Calculated properties

With ωB97X-D3(BJ), we obtain for the product complex of the gas-phase protolysis Ni(CH2CHCH2)Cp + CH3CH2OH → Ni(CH2CHCH2)(CH3CH2O) + CpH (S = 0) a scissile Ni–C bond distance of 2.17 Å, a Mayer bond order (MBO) of the Ni–C bond cleaved during the reaction of 0.79, a scissile H–O bond distance of 4.54 Å, a Mayer bond order (MBO) of the H–O bond cleaved during the reaction of 0.00, a r(Ni–O) for the bond made in the reaction of 1.82 Å and a bond order (Mayer) of the Ni–O bond formed on going from reactants to products of 0.72.
With ωB97X-D3(BJ), we obtain for the gas-phase protolysis Ni(EtCp)2 + HCOOH → Ni(EtCp)(HCOO) + EtCpH (EtCpH: 1-ethylcyclopentadiene) a R_Ni–C (reacting bond in reactant 1) of 2.18 Å, a MBO(Ni–C) for the reacting bond in the first reactant of 1.85, a Hirshfeld stockholder charge of the first reactant's nickel atom of 0.22 e, a length of the hydrogen–oxygen bond that reacts in the second reactant of 0.97 Å and a H-O Mayer BO (reacting bond, reactant 2) of 0.95.
With ωB97X-D3(BJ), we obtain for the transition state of the gas-phase ligand exchange Ni(CH2CHCH2)2 + SiCl(CH3)3 → Ni(CH2CHCH2)Cl + Si(CH2CHCH2)(CH3)3 (singlet path) a breaking nickel–carbon bond distance of 1.95 Å, a bond order (Mayer) of the Ni–C bond undergoing cleavage of 1.02, a breaking silicon–chlorine bond distance of 2.28 Å, a bond order (Mayer) of the Si–Cl bond undergoing cleavage of 0.65, an interatomic distance R(Ni-Cl) of the incipient bond of 2.21 Å and a BO_Mayer(Ni–Cl) of the forming bond of 0.55.